Calculated properties

A neutral W-on-Mo antisite (next to 4 Mo and 4 W) in W5Mo3 in Pmm2 (32-atom cell) was studied in optB88-vdW, where its density of states within about 0.4 eV of the Fermi level equals 0.555 states/eV per atom.